Computed values

We ran r2SCAN+U on TiMnSr$_{4}$O$_{8}$ (Cmmm) and found that its rms displacement at 298 K (Sr, a) is 0.077 Å, its rms displacement at 298 K (Sr, b) is 0.066 Å, its rms displacement at 298 K (Sr, c) is 0.077 Å, its rms displacement at 298 K (Mn, a) is 0.050 Å, its rms displacement at 298 K (Mn, b) is 0.059 Å and its rms displacement at 298 K (Mn, c) is 0.050 Å. We ran r2SCAN+U on Ni$_{4}$ZnO$_{5}$ (C2/m) and found that its rms displacement at 298 K (O, a) is 0.070 Å, its rms displacement at 298 K (O, b) is 0.070 Å and its rms displacement at 298 K (O, c) is 0.070 Å. When Pd$_{2}$BaS$_{4}$ (P2$_{1}$/m) is calculated with r²SCAN, the rms displacement at 298 K (Ba, a) is 0.114 Å, the rms displacement at 298 K (Ba, b) is 0.124 Å, the rms displacement at 298 K (Ba, c) is 0.107 Å, the rms displacement at 298 K (Pd, a) is 0.086 Å, the rms displacement at 298 K (Pd, b) is 0.086 Å and the rms displacement at 298 K (Pd, c) is 0.100 Å. We ran r²SCAN on BeZnS$_{2}$ (Cm) and found that its rms displacement at 298 K (S, a) is 0.080 Å, its rms displacement at 298 K (S, b) is 0.080 Å and its rms displacement at 298 K (S, c) is 0.079 Å. We ran r²SCAN on LaZn2 (Imma) and found that its rms displacement at 298 K (La, a) is 0.105 Å, its rms displacement at 298 K (La, b) is 0.110 Å, its rms displacement at 298 K (La, c) is 0.117 Å, its rms displacement at 298 K (Zn, a) is 0.107 Å, its rms displacement at 298 K (Zn, b) is 0.120 Å and its rms displacement at 298 K (Zn, c) is 0.109 Å. We ran r²SCAN on ZnCdO$_{2}$ (Pna2$_{1}$) and found that its rms displacement at 298 K (Cd, a) is 0.106 Å, its rms displacement at 298 K (Cd, b) is 0.103 Å, its rms displacement at 298 K (Cd, c) is 0.114 Å, its rms displacement at 298 K (Zn, a) is 0.095 Å, its rms displacement at 298 K (Zn, b) is 0.093 Å and its rms displacement at 298 K (Zn, c) is 0.100 Å. When SnMgAg$_{2}$S$_{4}$ (I$\bar{4}$) is calculated with r²SCAN, the rms displacement at 298 K (Ag, c) is 0.191 Å, the rms displacement at 298 K (Ag, perpendicular to c) is 0.183 Å, the rms displacement at 298 K (Mg, c) is 0.126 Å, the rms displacement at 298 K (Mg, perpendicular to c) is 0.132 Å, the rms displacement at 298 K (Sn, c) is 0.111 Å and the rms displacement at 298 K (Sn, perpendicular to c) is 0.112 Å. When Ti$_{2}$HfS$_{6}$ (P$\bar{3}$1m) is calculated with r2SCAN+rVV10, the rms displacement at 298 K (Hf, c) is 0.122 Å, the rms displacement at 298 K (Hf, perpendicular to c) is 0.081 Å, the rms displacement at 298 K (Ti, c) is 0.132 Å, the rms displacement at 298 K (Ti, perpendicular to c) is 0.093 Å, the rms displacement at 298 K (S, c) is 0.096 Å and the rms displacement at 298 K (S, perpendicular to c) is 0.086 Å. We ran r²SCAN on inverse spinel Ga$_{2}$MgO$_{4}$ (Imma) and found that its rms displacement at 298 K (O, a) is 0.066 Å, its rms displacement at 298 K (O, b) is 0.065 Å and its rms displacement at 298 K (O, c) is 0.065 Å. We ran r²SCAN on SnAgLa$_{3}$S$_{7}$ (P6$_{3}$) and found that its rms displacement at 298 K (Ag, c) is 0.156 Å, its rms displacement at 298 K (Ag, perpendicular to c) is 0.100 Å, its rms displacement at 298 K (La, c) is 0.097 Å, its rms displacement at 298 K (La, perpendicular to c) is 0.090 Å, its rms displacement at 298 K (Sn, c) is 0.079 Å and its rms displacement at 298 K (Sn, perpendicular to c) is 0.100 Å. We ran r2SCAN+rVV10 on HfSr$_{2}$S$_{4}$ (Pbam) and found that its rms displacement at 298 K (S, a) is 0.090 Å, its rms displacement at 298 K (S, b) is 0.091 Å and its rms displacement at 298 K (S, c) is 0.087 Å. We ran r²SCAN on GeTa2O6 (Cc) and found that its rms displacement at 298 K (Ge, a) is 0.079 Å, its rms displacement at 298 K (Ge, b) is 0.076 Å, its rms displacement at 298 K (Ge, c) is 0.098 Å, its rms displacement at 298 K (Ta, a) is 0.060 Å, its rms displacement at 298 K (Ta, b) is 0.060 Å and its rms displacement at 298 K (Ta, c) is 0.057 Å. When Mg3FeO4 (P21/m) is calculated with r2SCAN+U, the rms displacement at 298 K (Mg, a) is 0.064 Å, the rms displacement at 298 K (Mg, b) is 0.066 Å, the rms displacement at 298 K (Mg, c) is 0.066 Å, the rms displacement at 298 K (Fe, a) is 0.066 Å, the rms displacement at 298 K (Fe, b) is 0.073 Å and the rms displacement at 298 K (Fe, c) is 0.065 Å. When CdMgSeS (R3m) is calculated with r2SCAN+rVV10, the rms displacement at 298 K (Mg, c) is 0.129 Å, the rms displacement at 298 K (Mg, perpendicular to c) is 0.121 Å, the rms displacement at 298 K (Cd, c) is 0.139 Å, the rms displacement at 298 K (Cd, perpendicular to c) is 0.145 Å, the rms displacement at 298 K (Se, c) is 0.121 Å and the rms displacement at 298 K (Se, perpendicular to c) is 0.130 Å. When CaNiC$_{2}$O$_{6}$ (R$\bar{3}$) is calculated with r2SCAN+U, the rms displacement at 298 K (Ca, c) is 0.084 Å, the rms displacement at 298 K (Ca, perpendicular to c) is 0.089 Å, the rms displacement at 298 K (Ni, c) is 0.083 Å, the rms displacement at 298 K (Ni, perpendicular to c) is 0.072 Å, the rms displacement at 298 K (C, c) is 0.085 Å and the rms displacement at 298 K (C, perpendicular to c) is 0.076 Å. We ran r²SCAN on alpha-MoCs$_{2}$O$_{4}$ (Pnma) and found that its rms displacement at 298 K (Cs, a) is 0.148 Å, its rms displacement at 298 K (Cs, b) is 0.180 Å, its rms displacement at 298 K (Cs, c) is 0.168 Å, its rms displacement at 298 K (Mo, a) is 0.125 Å, its rms displacement at 298 K (Mo, b) is 0.143 Å and its rms displacement at 298 K (Mo, c) is 0.131 Å. We ran r²SCAN on NaCa2IO6 (P21/c) and found that its rms displacement at 298 K (I, a) is 0.062 Å, its rms displacement at 298 K (I, b) is 0.059 Å, its rms displacement at 298 K (I, c) is 0.062 Å, its rms displacement at 298 K (O, a) is 0.093 Å, its rms displacement at 298 K (O, b) is 0.090 Å and its rms displacement at 298 K (O, c) is 0.097 Å. When TiAl$_{2}$Sr$_{3}$O$_{9}$ (P$\bar{3}$m1) is calculated with r²SCAN, the rms displacement at 298 K (Sr, c) is 0.075 Å, the rms displacement at 298 K (Sr, perpendicular to c) is 0.075 Å, the rms displacement at 298 K (Al, c) is 0.059 Å, the rms displacement at 298 K (Al, perpendicular to c) is 0.060 Å, the rms displacement at 298 K (Ti, c) is 0.064 Å and the rms displacement at 298 K (Ti, perpendicular to c) is 0.066 Å. We ran r²SCAN on TiAlN$_{2}$ (P4/mmm) and found that its rms displacement at 298 K (Al, c) is 0.067 Å, its rms displacement at 298 K (Al, perpendicular to c) is 0.060 Å, its rms displacement at 298 K (Ti, c) is 0.053 Å, its rms displacement at 298 K (Ti, perpendicular to c) is 0.053 Å, its rms displacement at 298 K (N, c) is 0.060 Å and its rms displacement at 298 K (N, perpendicular to c) is 0.056 Å. We ran r²SCAN on PtCaF$_{6}$ (R$\bar{3}$) and found that its rms displacement at 298 K (Ca, c) is 0.113 Å, its rms displacement at 298 K (Ca, perpendicular to c) is 0.140 Å, its rms displacement at 298 K (Pt, c) is 0.098 Å, its rms displacement at 298 K (Pt, perpendicular to c) is 0.124 Å, its rms displacement at 298 K (F, c) is 0.157 Å and its rms displacement at 298 K (F, perpendicular to c) is 0.164 Å. When CoB$_{2}$O$_{4}$ (C2/c) is calculated with r2SCAN+U, the rms displacement at 298 K (Co, a) is 0.067 Å, the rms displacement at 298 K (Co, b) is 0.070 Å, the rms displacement at 298 K (Co, c) is 0.061 Å, the rms displacement at 298 K (B, a) is 0.063 Å, the rms displacement at 298 K (B, b) is 0.061 Å and the rms displacement at 298 K (B, c) is 0.057 Å. When MnNiCa$_{2}$O$_{6}$ (P312) is calculated with r2SCAN+U, the rms displacement at 298 K (Ca, c) is 0.083 Å, the rms displacement at 298 K (Ca, perpendicular to c) is 0.075 Å, the rms displacement at 298 K (Ni, c) is 0.062 Å, the rms displacement at 298 K (Ni, perpendicular to c) is 0.064 Å, the rms displacement at 298 K (Mn, c) is 0.063 Å and the rms displacement at 298 K (Mn, perpendicular to c) is 0.066 Å. When Sr$_{2}$SiO$_{4}$ (Fddd) is calculated with r²SCAN, the rms displacement at 298 K (Sr, a) is 0.095 Å, the rms displacement at 298 K (Sr, b) is 0.106 Å, the rms displacement at 298 K (Sr, c) is 0.083 Å, the rms displacement at 298 K (Si, a) is 0.076 Å, the rms displacement at 298 K (Si, b) is 0.094 Å and the rms displacement at 298 K (Si, c) is 0.076 Å. When Mg3Ni3MnO8 (R-3m) is calculated with r2SCAN+U, the rms displacement at 298 K (O, c) is 0.065 Å and the rms displacement at 298 K (O, perpendicular to c) is 0.065 Å.